Computed values

Q: What does PET-OMAD-S (machine-learned potential) give for trigonal Ge3 Sn1 (space group #156)?
A: The formation energy per atom is 0.0 eV atom⁻¹.

Task: estimate the SevenNet-l3i5 (machine-learned potential) result for Ba3HfSn2O9 (space group P4/mmm).
Answer: K0 146 GPa

Q: What does PET-OMat-S (machine-learned potential) give for TiMo2N3 (space group P-3m1)?
A: The G_Hill is 192.3 GPa, the aggregate Young's modulus Y (VRH) is 478.8 GPa, the C11 is 492.3 GPa, the C12 is 170.9 GPa, the C13 is 215.2 GPa and the C33 is 673.4 GPa.

Task: estimate the HSEsol result for trigonal thallium lithium iron fluoride Tl2LiFeF6 (space group #164).
Answer: theoretical band-gap energy 4.3 eV

Q: What does PET-OMat-S (machine-learned potential) give for trigonal tungsten zirconium nitride W3ZrN4 (space group #156)?
A: The formation energy per atom is -0.3 eV atom⁻¹.

Task: estimate the rigid-ion Morse (force field) result for monoclinic Ge1 O8 Si3 (space group #10) (+2% (010) biaxial strain, out-of-plane dimension fixed).
Answer: total energy per atom referenced to zero strain 11.86 meV/atom and mean in-plane stress σ∥ (positive = tensile) 10.28 GPa

Task: estimate the PBE+D3 result for tetragonal B2 N1 P1 (space group #115) ((001) in-plane biaxial strain of -0.8%).
Answer: lowest zone-centre optic mode frequency (negative when imaginary) 418.6 cm-1

Q: What does PBE give for SrNi2Ge2 (space group I4/mmm) (+1% uniaxial strain along [001])?
A: The volume is 18 A^3/atom.

Task: estimate the PBEsol result for tetragonal strontium zirconium tin oxide Sr2ZrSnO6 (space group #87).
Answer: volume 13 A^3/atom

Q: What does r2SCAN+D3(BJ) give for rock-salt CaSe (space group Fm-3m)?
A: The theoretical lowest direct bandgap is 3.456 eV.
In experiments on it, the smallest direct gap is 4.9 eV (NaCl structure, 2 K, at X).

Q: What does PET-MAD-S 1.6 (machine-learned potential) give for trigonal bismuth indium nitride Bi2InN3 (space group #164) (remark: without LO-TO splitting)?
A: The highest phonon wavenumber at q = 0 (without LO–TO splitting) is 495 cm-1.

Q: What does PBEsol give for tetragonal LuTaO4 (lutetium tantalate) (space group #119) (remark: doubtful)?
A: The electron effective mass is 0.48 m0.

Q: What does PBE give for Na5LiF6 (space group C2/m) (-0.5% uniaxial strain along [100])?
A: The longest F bond length in the first coordination shell is 2.384 Å and the average lateral strain is 0.126 %.

Task: estimate the PBE result for rhombohedral Al1 As1 In1 P1 (space group #160) ((11-20) in-plane biaxial strain of +1.6%).
Answer: orientationally averaged effective hole mass (harmonic average) 0.155 m0, total energy per atom referenced to zero strain 5.073 meV/atom and mean in-plane stress σ∥ (positive = tensile) 2.022 GPa

Task: estimate the revPBE+D3(BJ) result for AlB3N4 (space group Imm2) (at 1 GPa) (remark: doubtful).
Answer: orientationally averaged effective hole mass (harmonic average) 1.137 m0

Task: estimate the PBEsol+D3 result for InSbSe3 (space group R3m) (+1.5% biaxial strain in the (0001) plane, other dimensions held).
Answer: electron effective mass 0.30 m0